Simulation summary

the CH3CHC(O)CHCHCCH adsorbate on Mo(110) was studied in optB88-vdW//rev-vdW-DF2 (remark: the same calculation in rev-vdW-DF2 missed its lab check), where its formation energy relative to CH4(g), H2O(g) and H2(g) equals 4.32 eV.

SiBr2CH3 on Si-terminated C54-TiSi2(111) was studied in r2SCAN+rVV10//rev-vdW-DF2 (remark: the same calculation in rev-vdW-DF2 missed its lab check), where its E_form using CH4, SiH4, HBr and H2 gases as references equals -2.26 eV.

Within optB88-vdW//rev-vdW-DF2, Al(CH3)Cp adsorbed on Al/Co-terminated CoAl(110) (remark: the same calculation in rev-vdW-DF2 missed its lab check) is found to have a reaction energy of formation from solid aluminum, gaseous CH4 and gaseous H2 of 3.67 eV.

Within optB88-vdW//rev-vdW-DF2, cyclo[C(C(CH3)2)CHCHC(CH3)CHCH] adsorbed on Ru(0001) (remark: the same calculation in rev-vdW-DF2 missed its lab check) is found to have a ΔEf [CH4(g)/H2(g) reference] of 5.99 eV.

atomic O adsorbate on the Si termination of IrSi(011) (b < a < c) was studied in r2SCAN+rVV10//rev-vdW-DF2 (remark: the same calculation in rev-vdW-DF2 missed its lab check), where its ΔEf [H2O(g)/H2(g) reference] equals 0.15 eV.

Within HISS, interstitial O in amorphous Ga-Zn-O with an Ga/Zn atomic ratio of 1/5 (at a site where it rests at charge 0 as a peroxide ion, with O bonded to Ga at 1.93 Å, Zn at 2.03 Å, Zn at 2.18 Å, and O bonded to Zn at 2.07 Å, Ga at 2.25 Å, Fermi level at the conduction band minimum, against ½O2) (remark: a learned potential made the glass; not checked against measurements, and a related check on crystals missed; a single hole may be bound too weakly; one site in one model) is found to have an E_form, charge state -1 of -0.44 eV.

Within DD-PBE0, a substitutional fluorine impurity (F_O) in amorphous InGaZnO4 prepared by melt quenching at 3 K/ps (O site with d(O–Ga) = 1.90 Å, d(O–Zn) = 1.92, 2.01 Å and d(O–In) = 2.30 Å in the defect-free cell, εF at CBM, μ = ½E(F2) and ½E(O2)) (remark: a learned potential made the glass; not checked against measurements; one site in one model; a lower form of another sort isn't counted) is found to have an E_form, charge state -1 of 1.43 eV.

atomic Cu adsorbed on Al-terminated θ-CuAl2(001) precovered with 4.1 CH3 per nm² (1.46 nm² cell) was studied in optB88-vdW//rev-vdW-DF2 (remark: the same calculation in rev-vdW-DF2 missed its lab check on clean surfaces; the surface itself rearranges; an adsorbed atom has sunk below the surface), where its E_f vs. bulk Cu equals -0.12 eV and its coverage-induced change in adsorption energy from the clean surface (positive if weaker) equals -0.48 eV.

Within optB88-vdW//rev-vdW-DF2, adsorbed H atom on B-precovered Rh(111), B precoverage 23.8 × 10¹⁴ cm⁻² (in-plane cell area 1.01 nm²) (remark: the same calculation in rev-vdW-DF2 missed its lab check on clean surfaces; the surface itself rearranges; the layer rearranges into a lower form than its reference; the layer has a lower arrangement that the search missed) is found to have a reaction energy of formation from gaseous H2 of -0.73 eV and a coverage-induced change in adsorption energy from the clean surface (positive if weaker) of -0.27 eV.

P2 on the mixed aluminum/nickel-terminated NiAl (110) surface was studied in rev-vdW-DF2 (remark: this method missed its lab check; some starts fell apart, so it may be short-lived), where its ΔEf [PH3(g)/H2(g) reference] equals -1.58 eV.

V_Al at the fcc Al(111) surface (larger 150-site slab cell, bulk-terminated surface) was studied in r2SCAN meta-GGA (remark: not checked against measurements), where its formation energy, with the bulk as the reference state equals 0.52 eV.

V_O containing one H in amorphous In_1Ga_1Zn_4O_x (mean over 3 sites with 4 Zn around the site, Fermi level at the conduction band minimum, against ½O2 and ½H2) was studied in HSE06 hybrid DFT (remark: a learned potential made the glass; not checked against measurements), where its E_form, charge state +1 equals 3.06 eV.

CHOH adsorbed on Si-terminated NbSi2(10-12) was studied in rev-vdW-DF2 (remark: this method missed its lab check; the surface itself rearranges), where its formation energy relative to CH4(g), H2O(g) and H2(g) equals 1.39 eV.

a substitutional fluorine impurity (F_O) in amorphous In-Ga-Zn-O of composition In:Ga:Zn = 5:1:6 (EF = E_CBM, chemical potentials from ½F2 and ½O2, O site with Zn–O bonds of 2.02 and 2.24 Å and In–O bonds of 2.14 and 2.36 Å before substitution) was studied in DD-PBE0 (remark: a learned potential made the glass; not checked against measurements; one site in one model; the ion has left its site, so it's more like an interstitial near a neutral vacancy), where its E_form, charge state -1 equals -0.28 eV.

a substitutional nitrogen impurity (N_O) in an amorphous oxide of Ga and Zn in the atomic ratio 5:1 (O site, pre-defect bonds 1.90/1.92 Å to Ga and 2.01/2.12 Å to Zn, EF = EC, vs. ½N2 and ½O2) was studied in HSE06 hybrid DFT (remark: a learned potential made the glass; not checked against measurements, and a related check on crystals missed; a single hole may be bound too weakly; one site in one model), where its E_form, charge state 0 equals 4.92 eV.

an interstitial O2 molecule in amorphous In-Ga-Zn oxide (In:Ga:Zn = 4:2:3) (mean over sites beside voids, Fermi level at the conduction band minimum, against O2 gas) was studied in HSE06 (relaxed in HSE06) (remark: a learned potential made the glass; not checked against measurements, and a related check on crystals missed; without dispersion), where its E_form, charge state -1 equals 0.56 eV, its E_form, charge state -2 equals 0.24 eV and its E_form, charge state 0 equals 1.34 eV.

Within HSE06 hybrid DFT, O at an interstitial site in amorphous In-Ga-Zn oxide (In:Ga:Zn = 1:4:1 at. ratio) (at a site where it rests at charge 0 as a peroxide ion, with O bonded to Ga at 1.85 Å, and O bonded to Ga at 1.87 Å, Ga at 2.26 Å, Fermi level at the conduction band minimum, against ½O2) (remark: a learned potential made the glass; not checked against measurements, and a related check on crystals missed; one site in one model; includes a lasting rearrangement of the glass) is found to have an E_form, charge state -2 of -1.84 eV.

the CCHCHCHCHCH ring adsorbed on the silicon-terminated (210) face of TiSi (axes ordered b < c < a) was studied in r2SCAN+rVV10//rev-vdW-DF2 (remark: the same calculation in rev-vdW-DF2 missed its lab check), where its ΔEf [CH4(g)/H2(g) reference] equals 6.99 eV.

Within HISS, a substitutional nitrogen impurity (N_O) in an amorphous oxide of In and Zn in the atomic ratio 5:1 (where the host O had bonds of 1.90 Å to Zn and 2.09 and 2.22 Å to In, Fermi level at the bottom of the conduction band, with respect to 1/2 N2 and 1/2 O2) (remark: a learned potential made the glass; not checked against measurements, and a related check on crystals missed; one site in one model) is found to have an E_form, charge state +1 of 5.11 eV and an E_form, charge state -1 of 4.76 eV.

AlH(N(CH3)2) on RuAl(100) terminated by aluminum was studied in r2SCAN+rVV10//rev-vdW-DF2 (remark: the same calculation in rev-vdW-DF2 missed its lab check), where its energy of formation from Al(s), CH4(g), NH3(g) and H2(g) equals 0.68 eV.

atomic Co adsorbed on Si-terminated CoSi2(111) precovered with 2.7 Co per nm² (in-plane cell area 1.12 nm²) was studied in RPBE//rev-vdW-DF2 (remark: the same calculation in rev-vdW-DF2 missed its lab check on clean surfaces), where its E_f vs. bulk Co equals -0.04 eV and its coverage-induced change in adsorption energy from the clean surface (positive if weaker) equals 0.34 eV.

a substitutional nitrogen impurity (N_O) in amorphous In-Ga-Zn-O of composition In:Ga:Zn = 10:1:1 (site bonds in the undoped host: Ga–O 1.83 Å, Zn–O 1.94 Å, In–O 2.13 Å, EF = E_VBM + Eg, atomic references ½N2 and ½O2) was studied in DD-PBE0 (remark: a learned potential made the glass; not checked against measurements, and a related check on crystals missed; one site in one model; may include the glass's own relaxation), where its E_form, charge state +1 equals 5.43 eV and its E_form, charge state -1 equals 4.49 eV.

MoO(HCl)(NH2)Cl2 bound to the (001) face of β-Mo2N terminated by both molybdenum and nitrogen was studied in optB88-vdW//rev-vdW-DF2 (remark: the same calculation in rev-vdW-DF2 missed its lab check), where its formation energy with Mo(s), HCl(g), NH3(g), H2O(g) and H2(g) as reference species equals -6.51 eV.

Within rev-vdW-DF2, the SiF3 adsorbate on Ir(211) (remark: this method missed its lab check) is found to have a formation energy relative to HF(g), SiH4(g) and H2(g) of -5.24 eV.

CCC adsorbed on Ni-terminated δ-Ni2Si(100) (axes b < a < c) was studied in RPBE//rev-vdW-DF2 (remark: the same calculation in rev-vdW-DF2 missed its lab check), where its ΔEf [CH4(g)/H2(g) reference] equals 7.02 eV.

Within r2SCAN+rVV10//rev-vdW-DF2, SiH3SiHSiH3(ads) on Si-terminated t-MoSi2(112) (Mo precoverage = 19.4 nm⁻²) (in-plane cell area 1.24 nm²) (remark: the same calculation in rev-vdW-DF2 missed its lab check on clean surfaces; the surface itself rearranges; a bond is so stretched that an adsorbate may be little more than its pieces; the layer rearranges into a lower form than its reference; an adsorbed state may be short-lived) is found to have a ΔEf [SiH4(g)/H2(g) reference] of -5.65 eV and a coverage-induced change in adsorption energy from the clean surface (positive if weaker) of -4.56 eV.

the CHCHCH adsorbate on Co(0001) was studied in rev-vdW-DF2 (remark: this method missed its lab check), where its ΔEf [CH4(g)/H2(g) reference] equals 2.88 eV.

Within r2SCAN meta-GGA, missing O atom near the interface of a SiO2 film on Si(001) (0.2 Å into the Si from interface 2, at a site bonded to 2 Si, Fermi level at the VBM of Si, against O2 molecules) (remark: one site in one model; not checked against measurements) is found to have an E_form(q = +2) of 6.60 eV, an E_form(q = +1) of 6.26 eV and an E_form(q = 0) of 4.98 eV.

Within RPBE//rev-vdW-DF2, Ta(CO)3 adsorbed on the Si-terminated TaSi2(10-12) surface (remark: the same calculation in rev-vdW-DF2 missed its lab check) is found to have an energy of formation from Ta(s), CH4(g), H2O(g) and H2(g) of 4.93 eV.

interstitial Cl in amorphous In-Ga oxide (In:Ga = 3:1) (at a site where it rests at charge -1 as a chloride ion, with Cl bonded to In at 2.54 Å, In at 2.60 Å, Ga at 2.61 Å, In at 2.91 Å, In at 2.96 Å, Fermi level at the conduction band minimum, against ½Cl2) was studied in HSE06 (relaxed in HSE06) (remark: a learned potential made the glass; not checked against measurements; one site in one model), where its E_form, charge state -1 equals 0.05 eV.

F at an interstitial site in amorphous In-Ga-Zn oxide (In:Ga:Zn = 1:3:2 at. ratio) (site occupied as fluoride at defect charge -1, F bound 2.03 Å from Zn and 2.03 Å from Ga, electron chemical potential at the CBM, ½F2 reference state) was studied in HSE06 (relaxed in HSE06) (remark: a learned potential made the glass; not checked against measurements; one site in one model), where its E_form, charge state -1 equals -3.46 eV.

oxygen vacancy near the a-HfO2/a-In2O3 interface (0.7 Å deep in a-HfO2 from interface 2, bonded to 2 Hf and 2 In, for EF at the valence band edge of a-In2O3 and O2 molecules as the reservoir) was studied in HISS (remark: one site in one model; not checked against measurements), where its E_form(q = 0) equals 5.55 eV.